DFT results

Task: estimate the PBEsol result for Ni$_{Co}$ (4-fold site) in cubic tricobalt tetrasulfide (space group Fd-3m) (8.33% Ni doping).
Answer: electronic density of states near the Fermi level (within about 0.4 eV) 0.574 states/eV per atom

Task: estimate the r²SCAN result for monoclinic NiAuIn$_2$ (space group C2/m).
Answer: electronic density of states near the Fermi level (within about 0.4 eV) 0.395 states/eV per atom

Q: What does r²SCAN give for neutral Pt$_{i}$ in hexagonal LaPt$_5$ (space group P6/mmm) (36-site supercell)?
A: The electronic density of states near the Fermi level (within about 0.4 eV) is 0.630 states/eV per atom.

Task: estimate the GFN1-xTB (tight binding) result for neutral Mo$_{S}$ (next to 3 Mo) in hexagonal TiMoS$_4$ (space group P-6m2) (24-site supercell) (remark: doubtful: it relaxed to a cell whose proportions differ from the given one's by over 8%).
Answer: electronic density of states near the Fermi level (within about 0.4 eV) 0.524 states/eV per atom

Q: What does PBE give for Sb substituting for Ge in Sn2GeSi (space group R3m) (14.3% Sb)?
A: The electronic density of states near the Fermi level (within about 0.4 eV) is 0.231 states/eV per atom.

Task: estimate the LAK result for a neutral Hf vacancy in MgHf (space group R-3m) (32-atom cell).
Answer: electronic density of states near the Fermi level (within about 0.4 eV) 0.718 states/eV per atom

Task: estimate the PBE+D3(BJ) result for monoclinic MoReSe$_4$ (space group C2/m).
Answer: electronic density of states near the Fermi level (within about 0.4 eV) 0.394 states/eV per atom

Task: estimate the PBE result for neutral O$_{i}$ in rhombohedral CaHfAs$_2$ (space group R-3m) (-0.5% equibiaxial strain in (0001) ∥ cubic {111}, supercell size: 28 atoms).
Answer: electronic density of states near the Fermi level (within about 0.4 eV) 0.181 states/eV per atom